1. Zr5CN4 [C2/m], biaxial ε∥ = +1%, (100) plane: PBEsol density of states within about 0.2 eV of the Fermi energy 0.301 states/eV per atom, strain energy 3.665 meV/atom, ⟨σ∥⟩ (tension positive) 5.040 GPa
2. Pt6Si2Ge [P-6]: PBE density of states within about 0.2 eV of the Fermi energy 0.204 states/eV per atom
3. TaW2N3 [Cm], on the lattice of TaNb2N3: optB88-vdW density of states within about 0.2 eV of the Fermi energy 0.464 states/eV per atom
4. SnTiPbSrS6 [F-43m]: vdW-DF-cx density of states within about 0.2 eV of the Fermi energy 0.321 states/eV per atom